{"compound": "AlN", "system": "point defect Cr(Al), net charge: -1, number of unpaired electrons: 4", "method": "GGA-PBEsol", "remark": "sensitive to a small gap between the defect's levels", "Cr–N stretching force constant for the nearest N atom [eV/Å²]": 8.9, "bond-stretching force constant between chromium and each of its 2nd to 4th closest nitrogen atoms [eV/Å²]": 4.8}